First-principles data

At the ωB97X-D3(BJ) level, the gas-phase abstraction Ru(CH3)Cp(CO)2 + CH3 → Ru(CH2)Cp(CO)2 + CH4 shows a Hirshfeld charge on the Ru in the first product of 0.33 e, a C-H distance (new bond in the second product) of 1.10 Å, a C-H Mayer bond order (new bond in the second product) of 1.00 and a Hirshfeld charge on the C in the second product of -0.17 e.